Simulation summary

DFT-PBEsol run on InGaN2 (P3m1) finished: volume = 13.4 Å³/atom
WC run on Ti2HfCN2 (P-3m1), Mo substituting for Ti, 1 in 8 (remark: doubtful: it includes the strain energy of another functional's geometry) finished: substitution energy = 2.23 eV
LAK run on 12R-PbI2, 2D sheet, 3-layer stack finished: electron affinity = 3.51 eV
HSE03 run on ordered SnS1.4Se0.6, 2D sheet finished: calculated band gap = 1.57 eV
DFT (LDA) run on C40 NbSi2 (0001) surface, thickness t = 10.9 Å finished: work function = 4.31 eV [measured: NbSi2 (P6222): work function 4.2 eV]
DFT-PBE run on KH2N (P42/ncm) (remark: doubtful: it includes the strain energy of another functional's geometry) finished: formation energy = -0.34 eV/atom [measured: KH2N (P21/m): formation enthalpy -28.3 kcal/mol, or -0.307 eV/atom (298 K)]
PBE+D3(BJ) run on ordered Ge0.5Si0.5P (Cm) (remark: doubtful) finished: electron effective mass = 0.32 m_e
DFT-PBE run on Ti4CN3 (Cmmm), neutral carbon-on-nitrogen antisite (C_N) (site 1 of 2), 32-atom host supercell finished: mean outward shift of the defect site's first shell of neighbours = -0.017 Å, largest shift of a host atom = 0.033 Å
DFT-PBE run on In2GaPAs2 (P3m1) finished: bulk modulus = 54 GPa
DFT-PBE run on B1 BaO, lanthanum on the barium site (La_Ba), 1 out of 16 (remark: doubtful: the moment doesn't fit the electron count, so bands are partly filled on this k-mesh) finished: net spin moment of the cell = 0.776 μB, largest spin moment on one atom = 0.016 μB
HSE06@PBE run on wurtzite SnC (11-20) surface, H-terminated 7.1 Å slab finished: electron affinity = 1.78 eV
HSE06@PBE run on ordered AlP0.4As0.6 (R3m), neutral oxygen at an interstitial site (O_i), 40-atom host supercell finished: calculated widest gap near the Fermi level = 1.941 eV, calculated gap between filled and empty levels = 1.941 eV
PW91 run on TaW (Cmmm), (100) surface, 8.0 Å film finished: density of states within about 0.2 eV of the Fermi level = 1.043 states/eV per atom
DFT-PBE run on In4Ga2P3As3 (Cm) finished: volume = 26.1 Å³/atom
AM05 run on ordered Si1.5Ge0.5C (Pmm2), gallium on the silicon site (Ga_Si) (site 2 of 4), 1 out of 12 (remark: doubtful: it includes the strain energy of another functional's geometry) finished: substitution energy = -0.28 eV
DFT-PBEsol run on C1b NiMnSb (110) surface, thickness t = 8.3 Å finished: density of states within about 0.2 eV of the Fermi level = 0.338 states/eV per atom, largest spin moment on one atom = 4.104 μB
DFT-PBEsol run on CsMnP (P4/nmm), (100) surface, 3.8 Å film finished: calculated band gap = 0.00 eV
DFT-PBEsol run on FeNiB2 (Pmn21) (remark: doubtful) finished: density of states within about 0.2 eV of the Fermi level = 0.323 states/eV per atom
DFT-PBEsol run on AlIn2Ga3Sb6 (P31m) finished: energy of mixing from InGaSb2 and AlGaSb2 in the P3m1 structure = -2.718 meV/atom
vdW-DF-cx run on WSTe, neutral sulfur-on-tellurium antisite (S_Te) in a sheet, 36-atom host supercell (remark: doubtful) finished: ionization potential = 4.37 eV
DFT (LDA) run on ordered W0.2Mo0.8 (I4/m) finished: density of states within about 0.2 eV of the Fermi level = 0.570 states/eV per atom
RPBE run on ilmenite-type MnNiO3, neutral oxygen vacancy defect (Vac_O), 40-atom host supercell finished: net spin moment of the cell = 10 μB, largest spin moment on one atom = 3.253 μB
DFT-PBE run on Na2Al2SiGe (P4mm), neutral Na-on-Ge antisite, 24-atom cell finished: mean outward shift of the defect site's first shell of neighbours = -0.011 Å, largest shift of a host atom = 0.352 Å
PET-OMat-S (machine-learned potential) run on SnGeSbGaTe5 (P3m1) (remark: doubtful: it includes the strain energy of another functional's geometry) finished: formation energy = -0.16 eV/atom